Simulation summary

Formula	Case	Theory	Remark	Result
gas-phase abstraction SiH(N(CH3)2)3 + O → Si(N(CH3)2)3 + OH	-	ωB97M-V on a saddle from the learned potential OrbMol-v2	not checked against measurements; DFT didn't confirm this saddle	transition-state electronic energy relative to the separated reactants (triplet path) -12.0 kJ/mol
amorphous In-Ga oxide (In:Ga = 1:1)	O atom (neighbours In at 2.06 Å (which has 5 O), In at 2.06 Å (5 O), In at 2.11 Å (6 O); 2.77 Å from the defect) at an O vacancy (charge 0; the missing O was bonded to 3 In and 1 Ga; nearest metals Ga at 1.5 Å, In at 2.0 Å, In at 2.4 Å, In at 2.5 Å and Ga at 3.5 Å), 1 eV broadening, energy scale calibrated to ZnO's measured peak	LAK with a full core hole on r²SCAN geometries	such values missed their lab check; a learned potential made the glass	onset of the O K-edge absorption (where the cross-section reaches 0.25 Mb) 531.35 eV; centroid of the O K-edge absorption (over 528 to 548 eV) 538.31 eV; peak energy of the O K-edge absorption (1st of 2 peaks) 532.6 eV; peak energy of the O K-edge absorption (2nd of 2 peaks) 538.3 eV
OH-terminated α-cristobalite SiO2(101) with 4.9 single Si-OH groups per nm²	band of the antisymmetric C-H stretch of CH3 bonded to C (4 modes per cell) at the reacting site after the step O-HfCl3* + iPrOH → O-HfCl2(OiPr)* + HCl (earlier: HfCl4 binds at O-H and loses Cl as HCl), lateral cell size 1.6 nm²	r²SCAN+rVV10	the product may have lower forms	mean length of the stretching bonds 1.093 Å; Cartesian force constant between the bond's two atoms (along the bond) 30.0 eV/Å²
AlN	Sb_N center, M_tot = 0 μ_B at q = 0, M_tot = 1 μ_B at q = -1	HSE06 hybrid DFT	from an extrapolated curve; such values missed their lab check	relaxation energy (charge -1, from the geometry of charge 0) 1.19 eV; Huang Rhys factor (charge -1, from the geometry of charge 0) 25